## double perovskite Ca₂InTaO₆
r2SCAN meta-GGA results
Debye average elastic wave velocity (vm): 4.09 km/s
longitudinal sound velocity along the fastest direction: 6.89 km/s
speed of the slowest acoustic mode in its slowest direction: 3.48 km/s
polycrystalline specific acoustic impedance ρv_L: 41.7 MRayl
minimum lattice thermal conductivity at 300 K (Cahill model): 1.19 W/m-K

## Ag₂BeSiS₄ [I4̄]
r2SCAN meta-GGA results
Debye average elastic wave velocity (vm): 2.66 km/s
longitudinal sound velocity along the fastest direction: 5.43 km/s
speed of the slowest acoustic mode in its slowest direction: 1.98 km/s
polycrystalline specific acoustic impedance ρv_L: 20.9 MRayl
minimum lattice thermal conductivity at 300 K (Cahill model): 0.70 W/m-K

## ScP5O14 [Pnma]
r2SCAN meta-GGA results
Debye average elastic wave velocity (vm): 3.65 km/s
longitudinal sound velocity along the fastest direction: 7.72 km/s
speed of the slowest acoustic mode in its slowest direction: 2.64 km/s
polycrystalline specific acoustic impedance ρv_L: 17.9 MRayl
minimum lattice thermal conductivity at 300 K (Cahill model): 1.16 W/m-K

## ordered CaTe₀.₂₅Se₀.₇₅ [R3m]
r2SCAN+rVV10 results
Debye average elastic wave velocity (vm): 1.22 km/s
longitudinal sound velocity along the fastest direction: 4.01 km/s
speed of the slowest acoustic mode in its slowest direction: 0.63 km/s
polycrystalline specific acoustic impedance ρv_L: 10.7 MRayl
minimum lattice thermal conductivity at 300 K (Cahill model): 0.28 W/m-K

## ZnBeTe2 [I-42d]
r2SCAN+rVV10 results
Debye average elastic wave velocity (vm): 2.71 km/s
longitudinal sound velocity along the fastest direction: 4.55 km/s
speed of the slowest acoustic mode in its slowest direction: 2.02 km/s
polycrystalline specific acoustic impedance ρv_L: 23.4 MRayl
minimum lattice thermal conductivity at 300 K (Cahill model): 0.57 W/m-K

## YCuTe₂ [P2/m]
r2SCAN meta-GGA results
Debye average elastic wave velocity (vm): 2.10 km/s
longitudinal sound velocity along the fastest direction: 3.97 km/s
speed of the slowest acoustic mode in its slowest direction: 1.23 km/s
polycrystalline specific acoustic impedance ρv_L: 21.5 MRayl
minimum lattice thermal conductivity at 300 K (Cahill model): 0.43 W/m-K

## InAlS₃ [P6₁]
r2SCAN meta-GGA results
Debye average elastic wave velocity (vm): 2.63 km/s
longitudinal sound velocity along the fastest direction: 4.44 km/s
speed of the slowest acoustic mode in its slowest direction: 2.09 km/s
polycrystalline specific acoustic impedance ρv_L: 13.8 MRayl
minimum lattice thermal conductivity at 300 K (Cahill model): 0.57 W/m-K

## AgIn₃As₂S₂ [P4̄m2]
r2SCAN+rVV10 results
Debye average elastic wave velocity (vm): 2.14 km/s
longitudinal sound velocity along the fastest direction: 4.35 km/s
speed of the slowest acoustic mode in its slowest direction: 1.55 km/s
polycrystalline specific acoustic impedance ρv_L: 21.4 MRayl
minimum lattice thermal conductivity at 300 K (Cahill model): 0.48 W/m-K

## MgAl2SiN4 [Pmn21]
r2SCAN meta-GGA results
Debye average elastic wave velocity (vm): 6.86 km/s
longitudinal sound velocity along the fastest direction: 11.05 km/s
speed of the slowest acoustic mode in its slowest direction: 5.78 km/s
polycrystalline specific acoustic impedance ρv_L: 34.1 MRayl
minimum lattice thermal conductivity at 300 K (Cahill model): 1.64 W/m-K

## HfVO₄ [P2/c]
r2SCAN+U results
Debye average elastic wave velocity (vm): 4.03 km/s
longitudinal sound velocity along the fastest direction: 7.73 km/s
speed of the slowest acoustic mode in its slowest direction: 3.38 km/s
polycrystalline specific acoustic impedance ρv_L: 55.0 MRayl
minimum lattice thermal conductivity at 300 K (Cahill model): 1.33 W/m-K

## ordered BeGeAs₁.₅P₀.₅ [C2]
r2SCAN meta-GGA results
Debye average elastic wave velocity (vm): 4.04 km/s
longitudinal sound velocity along the fastest direction: 6.29 km/s
speed of the slowest acoustic mode in its slowest direction: 3.15 km/s
polycrystalline specific acoustic impedance ρv_L: 27.1 MRayl
minimum lattice thermal conductivity at 300 K (Cahill model): 0.91 W/m-K

## Mg₃In₂S₆ [C2/m]
r2SCAN meta-GGA results
Debye average elastic wave velocity (vm): 3.72 km/s
longitudinal sound velocity along the fastest direction: 6.11 km/s
speed of the slowest acoustic mode in its slowest direction: 3.19 km/s
polycrystalline specific acoustic impedance ρv_L: 20.9 MRayl
minimum lattice thermal conductivity at 300 K (Cahill model): 0.83 W/m-K